Calculated properties

Ag at the Mo/TaN coincidence phase boundary, (110) plane of Mo against the Ta-terminated (0001) plane of WC-type TaN (one solute per 1.05 nm² of interface, lattice-matched at 15:14 surface cells with a 0.4° twist, mismatch strain of 1.4% and -0.7% taken up by TaN) was studied in r2SCAN (remark: this method missed its lab check; an idealized interface, with no sites tried inside the TaN; the host has moments that may be an artifact), where its Rice-Wang change in the work of separation per solute atom (negative if embrittling) (solute on the Mo fracture surface) equals -1.38 eV and its change in the work of separation per area (solute on the Mo fracture surface) equals -0.21 J/m².